DFT results

crystal & case & functional & remark & log10 k$_{des}$ (s⁻¹) at 200 °C & log10 k$_{des}$ (s⁻¹) at 300 °C & log10 k$_{des}$ (s⁻¹) at 400 °C \\
\hline
MoCp(CO)2(NO) adsorbed on Mo(321) & - & detailed balance with unit sticking on RPBE//rev-vdW-DF2 & the same calculation in rev-vdW-DF2 missed its lab check on binding energies & -14.4 & -8.2 & -3.9 \\
MoOCl$_3$(ads) on Si-terminated MoSi$_2$(112), tetragonal phase & - & detailed balance with unit sticking on RPBE//rev-vdW-DF2 & the same calculation in rev-vdW-DF2 missed its lab check on binding energies; some starts fell apart, so it may be short-lived & 4.9 & 7.4 & 9.1 \\
Al(Me-amd)(CH3)2 adsorbed on Ru(0001) & Me-amd: N,N'-dimethylacetamidinate & detailed balance with unit sticking on r²SCAN+rVV10//rev-vdW-DF2 & the same calculation in rev-vdW-DF2 missed its lab check on binding energies; a bond is so stretched that an adsorbate may be little more than its pieces; some starts fell apart, so it may be short-lived & -11.8 & -5.9 & -1.8 \\
Cl adatom on Rh(111) & - & detailed balance with unit sticking on rev-vdW-DF2 & this method missed its lab check on binding energies & -23.4 & -16.8 & -12.2 \\